{"formula": "(111)-oriented SrTiO3/SrZrO3 perovskite superlattice", "case": "1/1 cation-layer stacking, stress-free", "xc": "DFT-PBEsol", "remark": "not checked against measurements", "energy relative to 0.5 perovskite SrTiO3 + 0.5 perovskite SrZrO3 [meV per formula unit]": 63.7}